Calculated properties

Task: estimate the RPBE result for manganese(II) selenate (MnSeO₄) (space group #63) (remark: not the ground state).
Answer: largest spin moment on one atom 4.388 μB
Experimentally, it has an ordered moment of 4.76 μB (α, NiSO4 type, for Mn, 5 K, neutron diffraction).